First-principles data

1. GaGeO3 in P-31m, under uniaxial strain of -1.2% in the [11-20] direction: PBEsol static dielectric constant 10.0
2. rhombohedral BaTiO3 in R3m, +1.5% uniaxial strain along [11-20]: PBEsol static dielectric constant 176.2 [experiment: unstrained BaTiO3 (trigonal, R3m): static permittivity 500 (173 to 203 K, approximate, below 1e8 Hz)]